Simulation summary

| compound | symmetry | method | remark | maximum spin magnetic moment on a single atom [μ_B] |
|---|---|---|---|---|
| KNdSe2 | R-3m | DFT (r2SCAN) | not the ground state; doubtful: the cell isn't fully relaxed | 2.756 |